Simulation summary

1. orthorhombic Mg$_3$Ir$_2$Cu in Cmmm: DFT (r2SCAN) cell volume per atom 14.8 Å3/atom
2. triclinic ordered In$_{0.5}$Al$_{0.5}$Se in P$\bar{1}$: r2SCAN+rVV10 cell volume per atom 26.7 Å3/atom
3. orthorhombic Sr$_2$CuAl$_2$ in Immm: DFT (r2SCAN) cell volume per atom 26.2 Å3/atom
4. Mn2Nb2O7 in C2/m: r2SCAN+U cell volume per atom 14.2 Å3/atom
5. orthorhombic La$_3$Rh$_3$Ga$_8$ in Immm: DFT (r2SCAN) cell volume per atom 19.3 Å3/atom
6. orthorhombic LaAgO$_3$ in Pbcm: DFT (r2SCAN) cell volume per atom 15.0 Å3/atom
7. Hf2ZrNi2Pd2As4 in Pm: DFT (r2SCAN) cell volume per atom 17.0 Å3/atom
8. rhombohedral Cs$_2$Cu$_3$CrF$_{12}$ in R$\bar{3}$m: r2SCAN+U cell volume per atom 15.0 Å3/atom